Relaxed structures from a DFT study of interstitial H near the interface of SiO2 on GaN(1-100)

They can include metastable forms and reference structures, such as a clean host or a free molecule. Learned potentials proposed many of the starting structures, and made any amorphous part.

A periodic cell (Ga80H5N80O70Si35, net moment 1 μB), relaxed in r2SCAN:
270
Lattice="12.7344 0 0 0 10.3688 0 -0.7418 0.9081 25.2844" pbc="T T T"
N 10.895 4.712 0.408
Ga 10.897 2.74 0.581
N 4.584 4.853 0.621
Ga 1.399 8.029 0.598
N 10.858 9.895 0.645
N 1.47 10.007 0.567
Ga 1.413 2.804 0.67
N 7.718 4.618 0.693
N 1.402 4.754 0.662
Ga 10.938 7.941 0.651
Ga 7.745 8.023 0.696
Ga 4.618 2.897 0.788
Ga 4.554 8.07 0.81
N 4.623 10.024 0.829
Ga 7.741 2.705 0.943
N 7.704 9.991 0.905
Ga 12.533 0.235 1.495
Ga 9.342 5.369 1.544
Ga 12.485 5.423 1.467
N 12.503 2.208 1.56
Ga 2.977 5.479 1.593
N 9.348 7.316 1.629
N 12.553 7.373 1.586
Ga 9.354 0.215 1.725
Ga 2.977 0.285 1.698
N 9.411 2.159 1.725
N 3.009 2.26 1.67
Ga 6.177 5.434 1.653
N 2.926 7.419 1.674
N 6.166 7.377 1.687
Ga 6.152 0.271 1.839
N 6.123 2.211 1.832
H 1.365 1.084 2.506
N 12.509 4.79 3.349
Ga 12.512 2.832 3.416
N 2.978 4.815 3.436
N 9.352 4.775 3.417
Ga 12.533 7.994 3.426
N 12.51 9.949 3.385
Ga 9.378 2.823 3.521
Ga 2.978 2.863 3.504
N 6.159 4.803 3.493
Ga 2.95 8.014 3.506
Ga 6.165 8.002 3.527
Ga 9.355 7.972 3.468
N 9.353 9.93 3.527
N 2.993 9.962 3.514
Ga 6.156 2.854 3.607
N 6.158 9.951 3.612
Ga 1.357 5.427 4.343
Ga 10.948 5.418 4.349
Ga 1.359 0.245 4.363
Ga 10.962 0.221 4.388
N 1.363 2.223 4.397
N 7.781 2.188 4.449
N 10.968 2.179 4.413
Ga 4.556 5.443 4.405
Ga 7.774 5.423 4.392
N 1.36 7.376 4.416
N 4.55 7.384 4.43
N 7.769 7.367 4.424
N 10.958 7.364 4.394
Ga 4.553 0.246 4.465
Ga 7.776 0.229 4.457
N 4.544 2.202 4.46
Ga 1.367 2.841 6.235
Ga 10.946 2.828 6.24
N 1.368 4.795 6.198
N 4.564 4.795 6.242
N 7.767 4.785 6.234
N 10.941 4.784 6.202
Ga 10.959 8.008 6.237
N 1.372 9.975 6.212
N 10.953 9.962 6.23
Ga 4.557 2.841 6.277
Ga 7.772 2.832 6.274
Ga 1.374 8.019 6.251
Ga 4.552 8.018 6.271
Ga 7.763 8.01 6.262
N 4.553 9.968 6.282
N 7.764 9.961 6.281
Ga 2.956 5.435 7.142
N 2.956 2.195 7.153
N 6.168 2.195 7.168
N 9.362 2.192 7.186
N 12.523 2.191 7.163
Ga 6.17 5.427 7.155
Ga 9.361 5.42 7.156
Ga 12.521 5.428 7.151
N -0.195 7.379 7.207
N 2.957 7.386 7.205
N 6.153 7.377 7.172
N 9.37 7.372 7.161
Ga -0.202 10.604 7.16
Ga 2.951 10.609 7.165
Ga 6.157 10.607 7.169
Ga 9.367 10.604 7.164
Ga -0.222 2.834 8.988
Ga 2.964 2.836 8.974
Ga 6.17 2.839 8.997
Ga 9.347 2.833 9.026
N -0.218 4.791 8.994
N 2.958 4.794 8.975
N 6.174 4.792 8.995
N 9.357 4.783 8.999
Ga 6.147 8.015 9.011
Ga 9.375 8.015 8.992
N -0.201 9.964 8.994
N 2.958 9.969 8.995
N 6.149 9.964 8.991
N 9.357 9.97 8.996
Ga -0.176 8.016 9.061
Ga 2.959 8.024 9.062
N 1.372 2.176 9.865
N 4.569 2.183 9.869
N 10.936 2.198 9.947
Ga 4.561 5.439 9.879
Ga 7.773 5.405 9.939
Ga 1.373 5.453 9.913
N 7.769 7.357 9.865
Ga 1.382 10.579 9.941
Ga 4.553 10.592 9.913
Ga 7.742 10.622 9.881
Ga 10.95 10.607 9.915
N 7.745 2.209 9.957
Ga 10.933 5.411 9.955
N 4.553 7.389 9.985
N 10.957 7.365 9.955
N 1.404 7.398 10.084
Ga 1.379 2.867 11.642
Ga 7.777 8.032 11.65
Ga 4.555 2.844 11.668
N 1.363 4.83 11.722
N 4.564 4.801 11.683
N 4.533 9.957 11.733
N 7.726 9.977 11.68
N 10.951 9.951 11.731
Ga 7.717 2.832 11.819
Ga 10.944 2.846 11.784
N 7.79 4.774 11.8
N 10.91 4.794 11.807
Ga 10.961 8.002 11.778
N 1.388 9.931 11.765
Ga 4.577 8.022 11.851
Ga 1.414 8.01 12.021
N 2.953 2.225 12.524
N -0.161 2.144 12.618
N 6.254 7.332 12.616
Ga 9.329 10.581 12.601
N 6.092 2.138 12.724
N 9.34 2.146 12.65
Ga 2.986 5.411 12.659
Ga 6.15 5.376 12.657
N 9.325 7.419 12.656
Ga -0.2 10.543 12.7
Ga 6.137 10.544 12.671
Ga 2.963 10.613 12.726
Ga -0.212 5.366 12.757
Ga 9.345 5.438 12.814
N -0.24 7.32 12.913
N 3.103 7.366 13.116
H 9.368 2.421 13.635
Si 0.038 2.757 14.25
Si 2.897 2.861 14.168
O 2.886 4.448 14.162
O 5.995 4.407 14.188
O 6.098 9.536 14.196
O 9.168 9.773 14.198
H 2.886 10.28 14.202
Si 5.76 2.834 14.33
O -0.188 4.339 14.261
Si 6.377 7.963 14.263
Si 9.223 8.177 14.264
O -0.223 9.613 14.278
Si 12.155 8.072 14.521
O 9.469 5.029 14.589
O 1.51 2.296 14.788
O 4.276 2.352 14.826
Si 3.636 7.476 14.897
O 7.834 7.595 14.898
O 5.215 7.074 14.955
O 10.61 7.748 14.95
O 11.649 1.921 15.058
O 6.68 2.143 15.429
O 3.688 8.916 15.688
O 0.173 7.376 15.761
O 2.857 6.444 15.862
Si 9.362 4.712 16.163
O 7.902 4.134 16.513
Si 11.373 2.297 16.602
O 10.387 3.543 16.609
Si 7.278 2.695 16.82
O 8.262 1.475 17.134
O 9.615 5.884 17.246
O 0.045 2.728 17.259
Si 3.902 9.173 17.292
O 10.79 1.038 17.427
Si 0.103 7.594 17.381
Si 2.792 6.422 17.495
O 0.405 9.175 17.566
O 2.802 10.307 17.66
O 1.25 6.597 17.95
O 3.637 7.72 17.977
O 5.296 9.64 18.001
O 6.303 2.939 18.067
Si 9.367 1.079 18.201
O 3.427 5.105 18.179
O 11.484 7.302 18.192
Si 1.439 9.999 18.481
Si 10.123 6.544 18.625
Si 0.433 2.515 18.812
O 9.035 10.024 18.808
O 0.813 0.976 19.07
O 1.641 3.479 19.134
O 8.942 7.512 19.147
O 9.401 2.24 19.332
O 4.149 2.792 19.366
Si 3.111 4.019 19.351
Si 5.736 2.556 19.52
Si 5.633 9.848 19.604
O 11.939 2.946 19.748
O 1.824 9.011 19.675
Si 8.556 8.902 19.849
O 6.047 1.018 19.858
O 10.441 5.6 19.929
O 6.941 8.98 20.05
Si 10.592 2.394 20.425
O 4.31 9.549 20.515
O 6.375 3.434 20.731
O 3.163 4.647 20.83
Si 2.913 8.76 20.82
O 10.899 0.908 20.948
O 3.295 7.21 20.863
O 8.169 5.332 21.155
O 5.489 5.85 21.221
O 9.422 9.1 21.222
Si 9.77 5.082 21.321
O 10.092 3.498 21.488
Si 6.69 4.799 21.536
Si 3.888 5.891 21.519
O 12.059 8.975 21.77
Si 10.72 9.91 21.791
O 2.071 9.116 22.144
O 10.357 5.772 22.701
Si 0.589 9.272 22.781
O 3.484 5.826 23.098
O 0.335 10.865 23.09
O 6.692 4.682 23.161
O 10.545 10.432 23.307
O 2.646 0.893 23.831
O 8.221 11.044 23.824
O 8.273 6.606 23.931
O 5.439 11.078 23.891
Si 9.879 6.475 24.093
O 5.638 6.834 24.124
O 0.548 8.411 24.146
Si 1.107 1.278 24.244
Si 6.901 5.858 24.245
Si 9.755 1.038 24.283
O 10.095 2.605 24.356
O 0.793 2.841 24.362
Si 4.046 6.647 24.361
O 10.437 7.938 24.363
Si 6.872 1.177 24.546
Si 4.04 1.309 24.5
O 4.09 2.906 24.534
O 3.487 8.128 24.518
H 7.057 8.731 24.473
O 6.971 2.75 24.662
H 0.691 6.009 24.983

A periodic cell (Ga80H5N80O70Si35, charge +1), relaxed in r2SCAN:
270
Lattice="12.7344 0 0 0 10.3688 0 -0.7418 0.9081 25.2844" pbc="T T T"
N 10.894 4.707 0.41
Ga 10.907 2.741 0.586
N 4.551 4.938 0.608
Ga 7.832 7.947 0.608
Ga 10.952 7.946 0.637
Ga 1.369 8.069 0.595
N 10.863 9.9 0.633
N 1.472 10.057 0.597
Ga 1.377 2.81 0.681
Ga 4.5 3.014 0.723
N 7.703 4.638 0.695
N 1.384 4.761 0.662
Ga 4.479 8.035 0.758
N 7.781 9.943 0.843
N 4.624 10.014 0.817
Ga 7.741 2.725 0.935
Ga 12.525 0.25 1.498
Ga 9.352 5.354 1.544
Ga 12.474 5.434 1.472
N 12.502 2.197 1.576
Ga 2.932 5.507 1.601
Ga 6.166 5.47 1.645
N 9.362 7.303 1.619
N 12.549 7.387 1.588
Ga 9.383 0.225 1.722
Ga 2.983 0.311 1.693
N 9.394 2.165 1.721
N 2.98 2.263 1.664
N 2.896 7.441 1.668
N 6.166 7.469 1.67
H 5.735 1.503 1.814
N 6.053 2.463 1.818
Ga 6.219 9.954 1.808
N 12.503 4.795 3.346
Ga 12.508 2.833 3.42
N 2.965 4.822 3.426
N 9.352 4.777 3.415
Ga 12.53 8.017 3.428
N 12.53 9.98 3.37
Ga 9.375 2.829 3.524
Ga 2.962 2.87 3.498
N 6.153 4.869 3.496
Ga 2.93 8.044 3.505
Ga 9.36 7.977 3.463
N 9.352 9.936 3.515
N 2.972 10.001 3.49
Ga 6.157 7.917 3.614
N 6.159 9.911 3.647
Ga 6.143 2.926 3.66
Ga 1.344 5.438 4.347
Ga 10.968 0.228 4.388
Ga 1.35 0.26 4.377
N 1.359 2.215 4.372
N 4.54 2.216 4.448
N 7.763 2.202 4.435
N 10.959 2.184 4.409
Ga 4.523 5.448 4.419
Ga 7.791 5.424 4.408
Ga 10.949 5.426 4.353
N 1.355 7.39 4.41
N 4.513 7.388 4.439
N 7.789 7.363 4.437
N 10.957 7.376 4.385
Ga 7.785 0.243 4.46
Ga 4.536 0.262 4.459
Ga 1.36 2.841 6.223
Ga 10.941 2.834 6.243
N 1.362 4.797 6.189
N 4.555 4.796 6.24
N 7.762 4.785 6.235
N 10.936 4.79 6.197
Ga 10.957 8.012 6.241
N 1.368 9.978 6.208
N 10.951 9.965 6.221
Ga 4.547 2.843 6.287
Ga 7.768 2.833 6.284
Ga 1.367 8.023 6.258
Ga 4.537 8.028 6.29
Ga 7.767 8.019 6.282
N 4.546 9.978 6.266
N 7.762 9.971 6.272
N 2.946 2.198 7.145
Ga 2.946 5.435 7.149
N 6.16 2.198 7.162
N 9.357 2.194 7.181
N 12.519 2.194 7.153
Ga 6.164 5.43 7.159
Ga 9.359 5.422 7.165
Ga 12.516 5.429 7.155
N -0.2 7.381 7.203
N 2.947 7.388 7.205
N 6.148 7.383 7.164
N 9.369 7.374 7.162
Ga -0.206 10.607 7.165
Ga 2.945 10.613 7.17
Ga 6.151 10.611 7.17
Ga 9.368 10.608 7.168
Ga -0.226 2.835 8.988
Ga 2.956 2.837 8.976
Ga 6.164 2.841 9.001
Ga 9.342 2.833 9.03
N -0.223 4.791 8.989
N 2.951 4.794 8.972
N 6.168 4.794 8.991
N 9.352 4.783 8.998
Ga 6.141 8.015 9.017
Ga 9.373 8.016 9.001
N -0.206 9.964 8.99
N 2.954 9.97 8.99
N 6.144 9.965 8.983
N 9.353 9.971 8.991
Ga -0.181 8.016 9.066
Ga 2.951 8.025 9.071
N 1.367 2.175 9.861
N 4.563 2.183 9.864
N 10.932 2.198 9.942
Ga 4.555 5.439 9.883
Ga 7.767 5.405 9.943
Ga 1.366 5.453 9.917
N 7.764 7.357 9.861
Ga 1.376 10.579 9.945
Ga 4.548 10.592 9.915
Ga 7.737 10.623 9.882
Ga 10.946 10.607 9.919
N 7.739 2.209 9.951
Ga 10.929 5.411 9.959
N 4.548 7.389 9.981
N 10.953 7.364 9.954
N 1.397 7.398 10.082
Ga 1.374 2.866 11.643
Ga 4.549 2.842 11.669
N 1.357 4.828 11.721
N 4.558 4.8 11.68
Ga 7.772 8.031 11.652
N 10.947 9.95 11.729
N 4.529 9.955 11.729
N 7.72 9.976 11.676
Ga 7.711 2.831 11.821
Ga 10.939 2.845 11.786
N 7.784 4.773 11.797
N 10.905 4.792 11.805
Ga 10.957 8.001 11.782
N 1.383 9.929 11.763
Ga 4.572 8.021 11.855
Ga 1.41 8.01 12.029
N 2.947 2.222 12.521
N -0.166 2.142 12.614
N 9.335 2.144 12.646
N 6.248 7.33 12.612
Ga 9.324 10.58 12.602
N 6.087 2.136 12.72
Ga 2.98 5.409 12.661
Ga 6.144 5.375 12.659
N 9.32 7.417 12.653
Ga -0.205 10.543 12.703
Ga 6.132 10.543 12.672
Ga 2.958 10.611 12.726
Ga -0.217 5.365 12.76
Ga 9.34 5.436 12.815
N -0.245 7.318 12.913
N 3.097 7.365 13.112
H 9.363 2.42 13.631
Si 0.032 2.755 14.249
Si 2.891 2.858 14.168
O 2.88 4.445 14.161
O 5.989 4.404 14.186
O 6.091 9.533 14.193
O 9.159 9.77 14.197
H 2.884 10.272 14.201
Si 5.755 2.831 14.33
O -0.193 4.337 14.26
Si 6.371 7.96 14.263
Si 9.216 8.175 14.265
O -0.226 9.61 14.276
Si 12.15 8.07 14.523
O 9.467 5.024 14.586
O 1.504 2.291 14.783
O 4.271 2.347 14.822
O 5.208 7.07 14.949
Si 3.63 7.476 14.897
O 7.828 7.591 14.896
O 10.604 7.746 14.948
O 11.64 1.919 15.052
O 6.675 2.138 15.425
O 3.686 8.914 15.688
O 0.168 7.373 15.762
O 2.849 6.444 15.858
Si 9.359 4.708 16.161
O 7.899 4.128 16.508
Si 11.367 2.293 16.598
O 10.385 3.542 16.609
Si 7.273 2.691 16.817
O 8.249 1.466 17.136
O 9.607 5.883 17.241
O 0.041 2.719 17.254
Si 3.899 9.169 17.293
O 10.783 1.035 17.423
Si 0.099 7.59 17.381
Si 2.786 6.419 17.491
O 0.401 9.171 17.566
O 2.8 10.304 17.664
O 1.245 6.593 17.951
O 3.632 7.716 17.978
O 5.294 9.636 18.002
O 6.298 2.943 18.064
Si 9.36 1.074 18.197
O 3.424 5.1 18.17
O 11.479 7.299 18.194
Si 1.434 9.997 18.479
Si 10.117 6.541 18.619
Si 0.427 2.511 18.807
O 9.04 10.021 18.813
O 0.807 0.972 19.074
O 1.635 3.475 19.132
O 8.937 7.505 19.151
O 9.393 2.236 19.329
Si 3.105 4.014 19.338
O 4.143 2.788 19.366
Si 5.731 2.554 19.513
Si 5.635 9.849 19.599
O 11.934 2.944 19.744
O 1.818 9.01 19.678
Si 8.555 8.898 19.847
O 6.049 1.019 19.858
O 10.434 5.594 19.925
O 6.941 8.981 20.057
Si 10.586 2.395 20.416
O 4.313 9.553 20.517
O 6.364 3.434 20.732
O 3.159 4.651 20.817
Si 2.911 8.777 20.819
O 3.281 7.225 20.896
O 10.892 0.914 20.958
O 8.164 5.333 21.169
O 5.487 5.859 21.217
O 9.424 9.092 21.225
Si 9.767 5.075 21.313
O 10.084 3.493 21.487
Si 6.682 4.801 21.526
Si 3.884 5.891 21.502
O 12.07 8.992 21.771
Si 10.718 9.909 21.783
O 2.078 9.165 22.145
O 10.356 5.762 22.701
Si 0.595 9.303 22.777
O 3.494 5.806 23.093
O 0.332 10.892 23.109
O 6.67 4.685 23.161
O 10.55 10.418 23.311
O 8.232 11.082 23.784
O 2.645 0.935 23.862
O 8.272 6.601 23.938
O 5.44 11.088 23.888
Si 9.882 6.466 24.085
O 5.637 6.856 24.132
Si 6.893 5.863 24.233
O 0.556 8.447 24.151
Si 9.77 1.049 24.265
Si 1.099 1.315 24.253
Si 4.038 6.676 24.321
O 10.106 2.614 24.359
O 0.792 2.879 24.361
O 10.441 7.927 24.362
O 3.481 8.162 24.442
H 7.075 8.718 24.385
Si 6.883 1.189 24.509
Si 4.053 1.339 24.497
O 4.123 2.93 24.563
O 6.945 2.754 24.677
H 0.671 6.012 24.981

A periodic cell (Ga80H5N80O70Si35, charge +1), relaxed in r2SCAN:
270
Lattice="12.7344 0 0 0 10.3688 0 -0.7418 0.9081 25.2844" pbc="T T T"
Ga 3.932 3.099 0.231
N 10.874 4.695 0.417
N 4.455 4.904 0.536
Ga 10.884 2.727 0.594
Ga 1.377 8.097 0.59
N 1.484 10.102 0.587
N 7.674 4.58 0.686
N 1.357 4.762 0.678
Ga 10.925 7.927 0.653
Ga 7.749 7.968 0.68
N 10.873 9.877 0.655
Ga 1.271 2.812 0.76
Ga 4.552 8.075 0.813
Ga 7.806 2.683 0.927
N 7.748 9.934 0.893
N 4.661 10.033 0.852
H 5.529 2.316 1.356
Ga 12.517 0.224 1.518
Ga 9.317 5.347 1.549
Ga 12.443 5.445 1.488
N 12.458 2.172 1.604
N 2.95 2.276 1.65
Ga 6.125 5.373 1.629
Ga 2.908 5.548 1.615
N 9.34 7.289 1.63
N 12.552 7.394 1.585
Ga 9.376 0.186 1.739
Ga 3.008 0.31 1.698
N 9.433 2.132 1.743
N 6.144 7.33 1.674
N 2.904 7.471 1.659
Ga 6.226 0.145 1.875
N 6.31 2.07 1.94
N 2.959 4.831 3.421
N 9.339 4.754 3.415
N 12.495 4.788 3.351
Ga 12.529 8.008 3.435
N 12.537 9.97 3.382
Ga 9.379 2.805 3.541
Ga 12.501 2.828 3.451
Ga 2.988 2.883 3.491
N 6.132 4.776 3.474
Ga 2.937 8.042 3.51
Ga 6.159 7.951 3.538
Ga 9.348 7.953 3.475
N 9.36 9.911 3.536
N 2.975 10.002 3.491
N 6.165 9.896 3.646
Ga 6.17 2.841 3.666
Ga 10.969 0.211 4.401
Ga 1.36 0.258 4.381
N 1.375 2.216 4.361
N 4.538 2.195 4.445
N 10.965 2.168 4.429
Ga 1.34 5.435 4.354
Ga 4.536 5.438 4.407
Ga 7.763 5.4 4.391
Ga 10.934 5.412 4.359
N 7.764 7.338 4.425
N 1.356 7.385 4.411
N 4.528 7.379 4.422
N 10.957 7.36 4.39
Ga 4.551 0.236 4.467
Ga 7.785 0.205 4.482
N 7.791 2.167 4.472
Ga 1.367 2.832 6.222
N 1.36 4.787 6.189
N 4.553 4.785 6.232
N 7.755 4.769 6.229
N 10.932 4.776 6.202
Ga 10.955 7.998 6.246
N 1.371 9.972 6.21
N 10.955 9.951 6.232
Ga 4.551 2.832 6.282
Ga 7.774 2.817 6.298
Ga 10.941 2.821 6.259
Ga 1.369 8.015 6.26
Ga 4.543 8.01 6.277
Ga 7.757 7.992 6.272
N 7.764 9.943 6.293
N 4.545 9.96 6.275
N 2.95 2.187 7.144
Ga 2.947 5.426 7.146
N -0.208 2.183 7.156
N 6.159 2.183 7.165
N 9.362 2.178 7.197
Ga 6.16 5.415 7.158
Ga 9.352 5.409 7.162
Ga 12.514 5.419 7.157
N -0.199 7.37 7.205
N 2.95 7.378 7.202
N 6.144 7.365 7.168
N 9.365 7.359 7.161
Ga -0.203 10.597 7.17
Ga 2.948 10.602 7.173
Ga 6.151 10.594 7.176
Ga 9.368 10.591 7.178
Ga -0.223 2.825 8.992
Ga 2.957 2.827 8.975
Ga 6.162 2.828 9.002
Ga 9.344 2.822 9.039
N -0.223 4.781 8.992
N 2.95 4.784 8.97
N 6.166 4.781 8.991
N 9.35 4.772 8.999
Ga 6.139 8.004 9.016
Ga 9.37 8.003 8.999
N -0.205 9.954 8.995
N 2.953 9.96 8.994
N 6.143 9.953 8.99
N 9.355 9.957 9
Ga -0.181 8.006 9.068
Ga 2.953 8.015 9.068
N 1.369 2.166 9.865
N 4.561 2.173 9.866
N 10.936 2.188 9.948
Ga 1.367 5.445 9.917
Ga 4.554 5.43 9.881
Ga 7.764 5.394 9.942
N 7.761 7.346 9.863
Ga 1.378 10.57 9.948
Ga 4.547 10.582 9.918
Ga 7.737 10.611 9.886
Ga 10.947 10.597 9.923
N 7.738 2.198 9.955
Ga 10.927 5.401 9.959
N 4.546 7.379 9.983
N 10.952 7.355 9.955
N 1.398 7.389 10.083
Ga 1.375 2.858 11.646
Ga 4.546 2.835 11.668
N 1.357 4.821 11.722
N 4.556 4.792 11.68
Ga 7.77 8.023 11.652
N 4.527 9.947 11.734
N 10.947 9.942 11.734
N 7.72 9.967 11.681
Ga 7.71 2.823 11.821
Ga 10.94 2.837 11.791
N 7.782 4.764 11.796
N 10.903 4.785 11.807
Ga 10.956 7.993 11.782
N 1.383 9.922 11.767
Ga 4.57 8.014 11.855
Ga 1.41 8.003 12.029
N 2.947 2.216 12.527
N -0.165 2.136 12.62
N 9.334 2.137 12.649
N 6.247 7.323 12.615
Ga 9.323 10.572 12.605
N 6.084 2.129 12.717
Ga 2.98 5.403 12.663
Ga 6.143 5.369 12.656
N 9.318 7.411 12.654
Ga -0.205 10.536 12.705
Ga 6.131 10.535 12.674
Ga 2.957 10.604 12.73
Ga -0.217 5.359 12.759
Ga 9.337 5.431 12.812
N -0.245 7.311 12.915
N 3.096 7.359 13.115
H 9.36 2.412 13.634
Si 2.893 2.853 14.172
O 2.882 4.44 14.165
O 5.985 4.4 14.184
O 6.09 9.527 14.196
O 9.161 9.763 14.2
H 2.879 10.269 14.205
Si 0.034 2.751 14.253
Si 5.755 2.827 14.323
O -0.193 4.333 14.262
Si 6.37 7.954 14.265
Si 9.216 8.167 14.265
O -0.228 9.605 14.28
Si 12.149 8.064 14.523
O 9.446 5.025 14.587
O 1.505 2.289 14.792
O 4.274 2.341 14.826
Si 3.63 7.473 14.898
O 7.827 7.585 14.898
O 10.604 7.737 14.949
O 5.207 7.066 14.954
O 11.642 1.919 15.059
O 6.69 2.139 15.41
O 3.684 8.912 15.69
O 0.168 7.373 15.766
O 2.847 6.445 15.864
Si 9.342 4.715 16.161
O 7.885 4.136 16.524
Si 11.356 2.304 16.599
O 10.367 3.547 16.602
Si 7.254 2.697 16.813
O 8.218 1.471 17.161
O 9.598 5.891 17.241
O 0.021 2.741 17.265
Si 3.899 9.174 17.292
O 10.766 1.049 17.424
Si 0.096 7.596 17.382
Si 2.783 6.428 17.495
O 0.398 9.177 17.567
O 2.8 10.31 17.662
O 6.241 2.952 18.031
O 1.243 6.603 17.958
O 3.63 7.723 17.985
O 5.297 9.641 17.997
Si 9.349 1.097 18.206
O 3.418 5.109 18.18
O 11.475 7.305 18.192
Si 1.431 10.009 18.474
Si 10.108 6.555 18.615
Si 0.412 2.524 18.814
O 9.05 10.049 18.843
O 0.799 0.984 19.066
O 1.618 3.491 19.141
O 8.933 7.528 19.142
O 9.386 2.275 19.321
Si 3.087 4.029 19.348
O 4.121 2.8 19.396
Si 5.714 2.571 19.497
Si 5.644 9.868 19.591
O 1.818 9.031 19.68
O 6.053 1.041 19.84
O 11.927 2.952 19.766
O 10.416 5.612 19.926
Si 8.562 8.913 19.858
O 6.947 9.004 20.064
Si 10.563 2.424 20.423
O 4.321 9.58 20.509
O 6.362 3.463 20.698
O 3.128 4.683 20.823
Si 2.915 8.824 20.821
O 3.267 7.268 20.924
O 10.842 0.947 20.981
O 8.143 5.367 21.178
O 5.463 5.876 21.221
O 9.441 9.086 21.236
Si 9.745 5.102 21.315
O 10.057 3.52 21.492
Si 6.663 4.816 21.518
Si 3.862 5.921 21.5
O -0.624 9.073 21.745
Si 10.721 9.929 21.788
O 2.099 9.258 22.143
O 10.344 5.777 22.703
Si 0.613 9.4 22.767
O 6.632 4.668 23.149
O 3.457 5.837 23.096
O 0.371 11.005 23.106
O 10.6 10.404 23.331
O 8.272 11.019 23.816
O 2.704 0.984 23.861
O 8.248 6.57 23.948
O 5.483 11.083 23.898
Si 9.858 6.459 24.095
O 5.62 6.839 24.134
O 0.557 8.534 24.132
Si 6.866 5.833 24.235
Si 9.801 1.02 24.288
Si 1.168 1.366 24.271
Si 4.019 6.736 24.308
O 10.167 2.583 24.371
O 1.05 2.983 24.427
O 10.423 7.916 24.374
Si 6.931 1.147 24.546
Si 4.111 1.304 24.539
O 3.504 8.227 24.467
H 7.055 8.704 24.454
O 4.257 2.919 24.628
O 7.041 2.722 24.657
H 0.626 5.997 24.991
